Compound & Functional & ΔH_f [eV atom⁻¹] \\
\hline
defect chalcopyrite Ga2MnSe4 & DFT (r2SCAN) & -0.79 \\